compound, symmetry, case, functional, remark, "step line energy normalized to that of the B step (close-packed, triangular microfacet)", isolated-step energy per unit length (extrapolated from terrace widths of 5.4 to 13.6 Å) [meV/Å]
cubic Ir, Fm-3m, "open [11-2] step on the (111) surface, unreconstructed, monatomic height", GGA-PBEsol, the same calculation in r2SCAN+rVV10 missed its lab check, 1.26, 295.9